DFT results

Within SCAN, MgLa<sub>2</sub>SiO<sub>6</sub> (R-3) (-3.6% biaxial strain in the (0001) plane, other dimensions held) is found to have a CBM effective mass of 0.58 m0.
Rb<sub>2</sub>ZnS<sub>2</sub> (Ibam) was studied in HSE06, where its calculated band gap equals 3.64 eV.
Within r²SCAN, HfCrRuAl (F-43m) (spins tetrahedral) is found to have a calculated band gap of 0.44 eV.
NiPtAl<sub>2</sub> (P4/mmm) was studied in rSCAN, where its electronic density of states near the Fermi level (within about 0.2 eV) equals 0.401 states/eV per atom and its average v<sub>F</sub> equals 6.869 10⁵ m/s.
La<sub>4</sub>WAs<sub>2</sub>Te (P2/m) was studied in r²SCAN, where its elastic Debye temperature θ<sub>D</sub> equals 222.2 K.
Within LDA, SbSeCl (P63mc) is found to have a volume per atom of 26.1 Å³/atom.
GdMnSi (P4/nmm) (-1% biaxial strain in the (100) plane) was studied in PBEsol, where its electronic density of states near the Fermi level (within about 0.2 eV) equals 0.666 states/eV per atom, its spin polarization near the Fermi level equals -3.78 %, its largest atomic spin magnetic moment equals 6.908 μB, its elastic strain energy equals 1.591 meV/atom and its direction-averaged in-plane stress σ<sub>ip</sub> (positive for tension) equals -1.223 GPa.
Within PBEsol, Mo<sub>16</sub>AgAu (C2/m) (-1.6% uniaxial strain along [100]) is found to have a volume per atom of 15.5 Å³/atom.
Within r²SCAN, TiMnIr (Imma) (remark: doubtful: it includes the strain energy of another functional's geometry) is found to have an enthalpy of formation of -0.54 eV atom⁻¹.
Within PBEsol, MnAl<sub>2</sub>Ge (P6<sub>3</sub>/mmc) (on the lattice of MnAl2Si) is found to have an average nearest-neighbor distance ⟨d<sub>NN</sub>⟩ of 2.444 Å and an average nearest-neighbor distance at the 3-coordinate Ge site of 2.292 Å.
Eu<sub>2</sub>O<sub>2</sub>Se (P-3m1) (+4.5% uniaxial strain along [11-20]) was studied in PET-OMat-S (machine-learned potential), where its elastic strain energy equals 9.971 meV/atom and its σ (uniaxial, tension positive) equals 3.443 GPa.
MgLa<sub>3</sub>Fe (Pm-3m) was studied in MACE-MPA-0 (machine-learned potential), where its bulk elastic modulus equals 44 GPa.
Within MACE-MPA-0 (machine-learned potential), LaCe<sub>5</sub>IrSe<sub>2</sub> (Amm2) is found to have a bulk elastic modulus of 50 GPa.
Within HSE06, NbRhCoCu (F-43m) is found to have a calculated band gap of 0.00 eV.
Within r²SCAN, MgAlInSiO6 (R3) is found to have a hole effective mass (harmonic mean over directions) of 2.086 m0.
Within rVV10, VTi<sub>4</sub>S<sub>6</sub>Se<sub>4</sub> (P3m1) is found to have a crystallographic density D<sub>x</sub> of 4.070 g/cm³, an average nearest-neighbor distance ⟨d<sub>NN</sub>⟩ of 2.477 Å, a unit cell dimension a of 3.465 Å, a length of lattice vector c of 29.45 Å and an average nearest-neighbor distance at the 6-coordinate Ti site of 2.492 Å.